Formula & Space group & Method & Density of states within about 0.2 eV of the Fermi level [states/eV per atom] & Mean Fermi velocity [10⁵ m/s] \\
\hline
ZrNbRu2 & Fm-3m & PBEsol+SOC & 0.957 & 3.458 \\